Computed values

Crystal & Space group & System & Functional & Result \\
\hline
MgZr$_{12}$Al$_{3}$ & P4/mmm, No. 123 & Sn$_{Al}$ center (site 1 of 2), substitution level 1/6 & DFT-HSE06 & density of states within about 0.4 eV of the Fermi level 0.719 states/eV per atom \\
Bi$_{2}$In$_{3}$SbTe$_{9}$ & Cm, No. 8 & nanosheet, 1 layer thick & rVV10 & electron affinity 5.16 eV \\